clean Si(100)-p(2×2) with buckled dimers, surface Si atom (bonded to 3 Si, and to Si of the adsorbate; 0.4 Å below the adsorbate-free surface's top heavy atom; one of 2 alike) beside intact adsorbed SiH2, coverage 0.85 per nm² / HSE06 ΔSCF on r2SCAN+rVV10 geometries (remark: its lab check passed, but had no case like this) / Si 2p3/2 core ionization energy (relative to the vacuum level of the surface with no adsorbate, calibrated using one experimental peak): 104.00 eV / silicon 2p3/2 core-electron binding energy shift (ΔCEBE) from the same level in the substrate: -0.29 eV
amorphous SiO2 with 4.1 OH per nm², surface Si atom (bonded to 4 O, and to C of the adsorbate; 1.4 Å below the adsorbate-free surface's top heavy atom) beside intact adsorbed 1,3-dimethylimidazol-2-ylidene, coverage 0.69 per nm² / HSE06 ΔSCF on r2SCAN+rVV10 geometries (remark: its lab check passed, but had no case like this; one small patch, and a learned potential made the glass; the surface is metastable, as it has a lower form; at best metastable, as a reacted form is lower) / Si 2p3/2 core ionization energy (relative to the vacuum level of the surface with no adsorbate, calibrated using one experimental peak): 108.51 eV / silicon 2p3/2 core-electron binding energy shift (ΔCEBE) from the same level in the substrate: -0.41 eV
bare (010) surface of NiSi (space group Pnma, b < a and b < c), surface Si atom (bonded to 4 Ni and Si, and to Si of the adsorbate; 0.1 Å above the adsorbate-free surface's top heavy atom) beside reacted SiF4 (split into F3Si (on Si) and F (on Si)), coverage 0.89 per nm² / RPBE ΔSCF on r2SCAN+rVV10 geometries (remark: its lab check passed, but had no case like this; the thin slab distorts; the surface is metastable, as it has a lower form; other products may be lower) / Si 2p3/2 binding energy (referenced to the Fermi level, calibrated to one measured line): 99.16 eV / silicon 2p3/2 core-electron binding energy shift (ΔCEBE) from the same level in the substrate: -0.51 eV